First-principles data

Q: What does r2SCAN+rVV10 give for a surface Si atom (bonded to 3 Co and 2 Si, and to N of the adsorbate; level with the adsorbate-free surface's top heavy atom) beside reacted SiH(NMe2)3 (split into C6H18N3Si (on Co and Si) and H (on Co)) on clean CoSi2(111) surface with Si–Co–Si trilayer termination (0.91 nm⁻² coverage) (remark: other products may be lower)?
A: The shortest Si–Co bond length is 2.26 angstrom, the largest bonded Si–Co distance is 2.29 angstrom, the shortest Si–Si bond length is 2.59 angstrom, the maximum Si–Si bond length is 2.61 angstrom and the bond length between surface Si and adsorbate N is 2.01 angstrom.